First-principles data

crystal & space group & system & functional & remark & calculated energy band gap [eV] & observed \\
\hline
CsRb2CdF5 & Immm, No. 71 & - & r²SCAN0 & - & 7.4 & - \\
Hg3Zn3Se4Te2 & P3m1, No. 156 & +3% biaxial strain in the (0001) plane & LDA & - & 0.0 & - \\
Ga8P4As3Sb & P3m1 & - & LDA & - & 0.0 & - \\
silver dicyanamide & Pnma, No. 62 & +2.4% biaxial strain in the (100) plane, other dimensions held & HSE12s & - & 5.0 & - \\
NbPt6Zn & P4/mmm, No. 123 & - & PBEsol & - & 0.0 & - \\
CaSnTeO6 & P312, No. 149 & +3% uniaxial strain along [1-100], other dimensions held & HSE06 & - & 4.3 & - \\
Ba5Ga5Sn & P-6m2, No. 187 & - & HSE06 & - & 0.0 & - \\
Mo2Co3Si4 & Imm2, No. 44 & +3.6% biaxial strain in the (001) plane, other dimensions held & PBEsol & - & 0.0 & - \\
BaPb2Te3 & P-3m1 & - & GW (G₀W₀@HSE06) & - & 2.0 & - \\
SrCaZnP2 & Cmc21, No. 36 & -1% biaxial strain in the (001) plane & HSE06 & - & 1.6 & - \\
Cr2Ga2SeS5 & Cm, No. 8 & spins ferromagnetic & HSE06 & - & 1.8 & - \\
Ni4In2SnSb & Pm, No. 6 & on the lattice of Cu4In2SnSb & HSEsol & - & 0.0 & - \\
Li2Ba2AsBi & P-6m2, No. 187 & on the lattice of Li2Ba2SbBi & HSE06 & - & 1.2 & - \\
Pd7LiCu4 & Pmm2 & - & HSE06 & - & 0.0 & - \\
ScPt2Cu & P4/mmm, No. 123 & on the lattice of ScPt2Hg & vdW-DF3-opt2 & - & 0.0 & - \\
KNaMnH6 & P4/nmm, No. 129 & - & HSE06 & - & 4.0 & - \\
Zn2LaBiO6 & R-3 & +5.4% shear strain between [11-20] and [1-100] & HSE06 & - & 3.4 & - \\
Li2Al2SeS3 & P1, No. 1 & P1 order with 58% unlike pairs & SOGGA11-X & - & 5.1 & - \\
C3H9Br2IO & C2/c, No. 15 & - & BEEF-vdW & doubtful: the k-points may have missed a band edge, or a crossing of bands & 2.5 & - \\
Ag & Fm-3m & +0.75% biaxial strain in the (111) plane & LAK & - & 0.0 & unstrained Ag (Fm-3m): band gap 0 eV (a metal, no gap) \\
Pb2CdS2Se & Imm2 & - & HSE06 & - & 1.0 & - \\
Li2Ge2Te3 & C2/m, No. 12 & - & MS2 & - & 0.8 & - \\
Pt5InGe & P4/mmm, No. 123 & +1.5% biaxial strain in the (001) plane & HSE06 & - & 0.0 & - \\
CoPd2Ni3GeSi5 & Pmm2, No. 25 & - & PBEsol & - & 0.0 & - \\